GaAl$_3$In$_2$N$_6$ (Cm) by GGA-PBE → energy of mixing from InGa2N3 and InAl2N3 in the Cm structure 0.360 meV/atom